O0.6667Zr0.3333 glass, C-on-O substitution by HSE06 (remark: this method missed its lab check; a learned potential made the glass) → spread (1σ) across sites of the vertical defect level above Ev for charge +2 to +1 0.34 eV, spread (1σ) across sites of the vertical defect level above Ev for charge +1 to +2 0.41 eV, spread (1σ) across sites of the vertical defect level above Ev for charge +1 to 0 0.40 eV, spread (1σ) across sites of the vertical defect level above Ev for charge 0 to +1 0.25 eV, spread (1σ) across sites of the vertical defect level above Ev for charge -1 to 0 0.16 eV, spread (1σ) across sites of the vertical defect level above Ev for charge -1 to -2 0.19 eV